DFT results

crystal & symmetry & system & theory & remark & result \\
\hline
YAg$_6$Al$_4$ & P$\bar{6}$m2, #187 & neutral interstitial hydrogen atom, 33-site supercell & DFT (PBEsol) & - & mean density of states in a window of roughly ±0.4 eV centred on E$_F$ 0.296 states/eV per atom \\
ScNbGe & I4/mmm, #139 & neutral germanium-on-scandium antisite defect, 30-site supercell & DFT (PBEsol) & - & mean density of states in a window of roughly ±0.4 eV centred on E$_F$ 0.765 states/eV per atom \\
Sr$_3$Pt$_4$Zn$_4$ & C2/m, #12 & gallium-for-zinc substitution (4-fold site), sublattice concentration 1/12 & DFT (r2SCAN) & - & mean density of states in a window of roughly ±0.4 eV centred on E$_F$ 0.351 states/eV per atom \\
MnNi$_6$Ga & P4/mmm, #123 & - & optPBE-vdW & - & mean density of states in a window of roughly ±0.4 eV centred on E$_F$ 1.039 states/eV per atom; spin polarization around the Fermi energy -0.74 %; max. atomic spin moment m$_s$ 3.137 Bohr magnetons \\
Ni$_2$CuAl$_2$ & R3m, #160 & neutral copper vacancy, 35-site supercell & DFT (PBEsol) & - & mean density of states in a window of roughly ±0.4 eV centred on E$_F$ 0.576 states/eV per atom \\
NiAg$_2$Cu$_4$ & I4mm, #107 & neutral nickel-on-copper antisite defect (next to 12 Cu and 1 Ni), 35-site supercell & hybrid DFT (HSE06) & - & mean density of states in a window of roughly ±0.4 eV centred on E$_F$ 0.252 states/eV per atom \\
Ta$_2$W$_2$MoSi$_{10}$ & Fmm2, #42 & - & DFT (r2SCAN) & - & mean density of states in a window of roughly ±0.4 eV centred on E$_F$ 0.205 states/eV per atom \\
Nb$_2$Co$_3$Ag & Ama2, #40 & - & DFT (PBEsol) & - & mean density of states in a window of roughly ±0.4 eV centred on E$_F$ 1.250 states/eV per atom; arithmetic mean of the Voigt and Reuss shear moduli 66.65 GPa; polycrystalline Young's modulus (Hill) 180.2 GPa; polycrystalline Poisson's ratio ν (Hill average) 0.352; polycrystalline longitudinal sound velocity 5.515 km s⁻¹; aggregate shear-wave velocity V$_S$ 2.637 km s⁻¹ \\
Cu$_3$BiS$_4$ & P$\bar{4}$3m, #215 & - & SOGGA11 & - & mean density of states in a window of roughly ±0.4 eV centred on E$_F$ 0.628 states/eV per atom \\
Au$_4$Cu$_5$ & I4/mmm, #139 & platinum-for-copper substitution (next to 6 Au and 6 Cu), sublattice concentration 1/15 & MS-B86bl & - & mean density of states in a window of roughly ±0.4 eV centred on E$_F$ 0.287 states/eV per atom \\
Zr4NbZn3 & P4/mmm & Ta substituting for Nb, 1 in 4 & DFT (PBEsol) & - & mean density of states in a window of roughly ±0.4 eV centred on E$_F$ 0.850 states/eV per atom \\
BaPt$_2$Ga$_2$ & I4/mmm, #139 & - & r2SCAN+SOC & - & mean density of states in a window of roughly ±0.4 eV centred on E$_F$ 0.508 states/eV per atom \\
WC-type NbN & - & germanium-for-niobium substitution, sublattice concentration 1/18 & BEEF-vdW & - & mean density of states in a window of roughly ±0.4 eV centred on E$_F$ 0.252 states/eV per atom \\
Mo$_2$Re$_2$S$_5$Te$_3$ & Pm, #6 & neutral tellurium vacancy (site 1 of 3), 48-site supercell & MS-B86bl & doubtful: the cells may differ in a second way, such as a distortion that only some of them made, so their differences needn't come from the stated change & mean density of states in a window of roughly ±0.4 eV centred on E$_F$ 0.369 states/eV per atom \\
Ba2Ga7Sn & P-4m2 & neutral Ga interstitial, 30-atom cell & vdW-DF-cx & - & mean density of states in a window of roughly ±0.4 eV centred on E$_F$ 0.309 states/eV per atom \\
ScTiCu4Al2 & P4/mmm & - & LDA (VWN) & - & mean density of states in a window of roughly ±0.4 eV centred on E$_F$ 0.333 states/eV per atom \\